| Compound | Space group | Case | Theory | Cell volume per atom [Å3/atom] |
|---|---|---|---|---|
| Ba1 Hf2 O6 Sr1 | P4/mmm, no. 123 | - | PBE | 14.5 |
| C1 Mo1 N1 Ti1 | P3m1, no. 156 | +1% uniaxial deformation along [0001] | SevenNet-l3i5 (machine-learned potential) | 10.5 |